Formula  Space group  System  Functional  Remark  Surface energy per unit area [J/m2]
strontium lanthanum gallate (SrLaGaO4)  Cmcm, no. 63  (001)-oriented surface  DFT-r2SCAN  -  1.10
Nb4O5  P4_2/nmc, no. 137  (101)-oriented surface  r2SCAN+rVV10  -  2.10
ScAl7O12  R3c, no. 161  (01-15)-oriented surface  DFT-r2SCAN  -  1.86
Y3Bi13O24  R3, no. 146  (11-20)-oriented surface  DFT-r2SCAN  perhaps lowered by a distortion  0.50